Calculated properties

PBEsol run on Hf2Sb [I4/mmm], (110) surface finished: E_vac − E_F = 3.9 eV
r2SCAN run on YMg5Zn14O(OH)20F19 [P1] finished: ρ_calc = 4.22 g/cm^3, formation energy ΔE_cp relative to the most competing phases = 34 meV per atom, cohesive energy per atom = 4.01 eV per atom
HSE06 run on IrNa2B [Immm] finished: computed bandgap energy = 0.0 eV
r2SCAN run on Sn3TiCa4O12 [R3c] finished: ρ_calc = 5.11 g/cm^3, formation energy ΔE_cp relative to the most competing phases = 34 meV per atom, cohesive energy per atom = 5.55 eV per atom
r2SCAN run on Au2Ir2RhSc [C2/m] finished: ρ_calc = 16.18 g/cm^3, cohesive energy per atom = 5.50 eV per atom, DOS(E_F) = 0.667 per eV per atom
r2SCAN+rVV10 run on kesterite silver zinc tin sulfide finished: total magnetic moment per atom = 0.0 μB/atom
DD-r2SCANH with spin-orbit coupling run on α-niobium dioxide finished: difference between the lowest direct and fundamental band gaps (E_dir − E_g) in DD-r2SCANH = 0.11 eV
r2SCAN run on B3ON2F [P212121] finished: ε_elec from r2SCAN = 2.76
r2SCAN run on Ga2Tl2SeS3 [C2/c] finished: computed bandgap energy = 1.9 eV
HSEsol run on La3MnW5ReO24 [P1] (remark: the magnetic order is undecided) finished: max. atomic moment = 4.29 μB, volume magnetization μ_0M = 0.12 T, magnetic energy difference ΔE = E_other − E_FM (lowest-energy other order) = 0.0 meV per magnetic atom
r2SCAN run on Cu3Ir8Ta5Ti3Si8 [Amm2], (010)-oriented surface finished: specific surface energy = 2.4 J m⁻²
r2SCAN run on Ni4SrK2Ge4 [I4/mmm] finished: computed bandgap energy = 0.0 eV
r2SCAN run on HfSc2O5 [C2/c] finished: V/N = 12 Å3/atom
HSE06 run on Ga40Ho21Sb2 [P-1] finished: ρ_calc = 8.21 g/cm^3, formation energy ΔE_cp relative to the most competing phases = 35 meV per atom
the study of doping limits (r2SCAN+rVV10, against HSE06's band edges) run on HgAg2GeTe2S2 [C2] finished: n-type doping limit below the CBM = 0.12 eV
HSE06 run on Ni5Zn3Mg7O15 [I4mm] finished: formation energy from the elements = -2.1 eV per atom
r2SCAN run on Sr3La2Te2O12 [P21/c], (30-2) surface (remark: perhaps lowered by a distortion) finished: specific surface energy = 0.9 J m⁻²
HSE06 run on MgNd2SiO6 [R-3] (remark: 4f levels left out) finished: computed smallest valence-to-conduction band separation at the same k-point = 6.01 eV, computed electronic band gap E_g with SOC included = 5.81 eV
r2SCAN run on Sn2Fe6B [P-62m] finished: shear elastic modulus = 50 GPa, modulus of elasticity in tension = 134 GPa
HSE06 run on Al2InBeAsSe4 [P1] finished: computed smallest valence-to-conduction band separation at the same k-point = 2.93 eV, computed electronic band gap E_g with SOC included = 2.84 eV
r2SCAN run on AlPd2Ge2 [P-3m1], (0001)-oriented surface finished: E_vac − E_F = 4.9 eV
r2SCAN run on GaIr3Sc2 [Cmmm], (010)-oriented surface finished: specific surface energy = 2.0 J m⁻²
r2SCAN run on MnCa6N5 [P63/mcm], (10-11)-oriented surface (remark: may be polar) finished: specific surface energy = 1.1 J m⁻²
HSE06 run on ZnLi2F4 [Fd-3m] finished: computed smallest valence-to-conduction band separation at the same k-point = 7.57 eV